Ca2SF2 (space group P-3m1), +3% shear strain between [0001] and [1-100] by DFT-r2SCAN → lowest zone-center optical phonon frequency (negative if imaginary) 152.7 cm⁻¹, orientationally averaged electronic relative permittivity ε_r,∞ 3.175, n_avg (long-wavelength limit, mean over directions) 1.782
Cd-Nb-Ir compound CdNbIr2 (space group P4/mmm) by DFT-r2SCAN → lowest zone-center optical phonon frequency (negative if imaginary) 70.76 cm⁻¹
AgLaSrSeTe2 (space group Cmcm) by PET-OMat-S (machine-learned potential) → lowest zone-center optical phonon frequency (negative if imaginary) 38.43 cm⁻¹
SnSi3 (space group R-3m) by CHGNet 0.3.0 (machine-learned potential) → lowest zone-center optical phonon frequency (negative if imaginary) 29.41 cm⁻¹
ordered Zr0.5Ti0.5As (space group R-3m) by PET-OMat-S (machine-learned potential) → lowest zone-center optical phonon frequency (negative if imaginary) 79.39 cm⁻¹
BaCa2Br6 (barium calcium bromide) (space group P-31m), -1.2% uniaxial strain along [0001] by DFT-PBEsol → lowest zone-center optical phonon frequency (negative if imaginary) 17.16 cm⁻¹
NaMgSb (space group F-43m) by DFT-PBEsol → lowest zone-center optical phonon frequency (negative if imaginary) 179.8 cm⁻¹, signed birefringence (n_ε − n_ω) 0.000
InCo2Cr Heusler alloy by DFT-r2SCAN → lowest zone-center optical phonon frequency (negative if imaginary) 197.9 cm⁻¹
PbWO5 (lead tungsten oxide) (space group Cm) by PET-OMat-S (machine-learned potential) → lowest zone-center optical phonon frequency (negative if imaginary) 41.95 cm⁻¹
V-Ru compound VRu2 (space group Immm), +1.6% biaxial strain in the (100) plane by DFT-r2SCAN → lowest zone-center optical phonon frequency (negative if imaginary) 70.59 cm⁻¹
Ag3SnF7 (space group Cm), at 2 GPa by DFT-r2SCAN → lowest zone-center optical phonon frequency (negative if imaginary) 46.66 cm⁻¹, orientationally averaged electronic relative permittivity ε_r,∞ 3.067, n_avg (long-wavelength limit, mean over directions) 1.751
AlB2P2As (space group Imm2), at 5 GPa by DFT-PBEsol → lowest zone-center optical phonon frequency (negative if imaginary) 97.11 cm⁻¹
Ca-La-Ga compound CaLa2Ga3 (space group P4/mmm) by DFT-PBEsol → lowest zone-center optical phonon frequency (negative if imaginary) 57.88 cm⁻¹
Ga4InAs2Sb3 (space group Imm2), +2% biaxial strain in the (001) plane, other dimensions held by DFT-r2SCAN → lowest zone-center optical phonon frequency (negative if imaginary) 46.36 cm⁻¹
PbSi3CGe3 (space group Pmm2), +3.6% biaxial strain in the (100) plane by DFT-PBEsol → lowest zone-center optical phonon frequency (negative if imaginary) 75.19 cm⁻¹
ordered RuGe0.25Si0.75 (space group R3) by DFT-r2SCAN → lowest zone-center optical phonon frequency (negative if imaginary) 153.2 cm⁻¹, lattice thermal conductivity at 300 K, averaged over x, y and z 12.33 W/m·K, basal-plane (⊥ c) lattice thermal conductivity at T = 300 K 12.04 W/m·K, κ_L,c(300 K) 12.92 W/m·K, mean phonon thermal conductivity κ_ph at 300 K, excluding phonon-isotope scattering 12.75 W/m·K